First-principles data

- C₁₆H₁₈Cu₃N₂O₁₈P₄ [P1̄]: r2SCAN+rVV10 C24 -7.6 GPa, C25 -8.8 GPa, C26 33.7 GPa, C34 5.8 GPa, C35 -20.3 GPa, C36 3.3 GPa
- B1 K3 S3 [P2₁/c]: r2SCAN+rVV10 C46 -2.9 GPa
- SrZnZr2N4 [Cmcm]: r2SCAN C44 89.7 GPa, C55 106 GPa, C66 68.1 GPa
- Hf1 Se4 Zr2 [C2/m]: r2SCAN C11 128 GPa, C12 49.9 GPa, C13 51.3 GPa, C22 141 GPa, C23 56.5 GPa, C33 140 GPa
- O12 Te4 V1 [P1]: r2SCAN C24 2.2 GPa, C25 10.4 GPa, C26 -27.1 GPa, C34 -16.6 GPa, C35 -16.6 GPa, C36 8.6 GPa
- ZnMnIn4Se8 [P-4]: r2SCAN+rVV10 C11 49.0 GPa, C12 29.9 GPa, C13 28.9 GPa, C33 52.0 GPa, C44 25.8 GPa, C66 27.9 GPa
- Mo1 Pt4 V1 [Pmmm]: r2SCAN C11 487 GPa, C12 197 GPa, C13 113 GPa, C22 410 GPa, C23 222 GPa, C33 465 GPa
- F2 Na9 O20 Si4 U3 [P2/m]: r2SCAN+U C11 144 GPa, C12 70.1 GPa, C13 26.4 GPa, C22 151 GPa, C23 29.4 GPa, C33 111 GPa
- Ba6 Bi3 P1 [P2₁/c]: r2SCAN+rVV10 C44 11.1 GPa, C55 6.8 GPa, C66 13.0 GPa, C15 -0.5 GPa, C25 -1.8 GPa, C35 1.8 GPa
- SrLaTa2O3N3 [P1]: r2SCAN C45 2.9 GPa, C46 -3.3 GPa, C56 -2.5 GPa
- L21 Co₂FeAl: r2SCAN C11 306 GPa, C12 154 GPa, C44 164 GPa
- Ag2ZnSnTe4 [I-42m]: r2SCAN+rVV10 C11 56.9 GPa, C12 40.6 GPa, C13 40.5 GPa, C33 61.5 GPa, C44 19.7 GPa, C66 21.7 GPa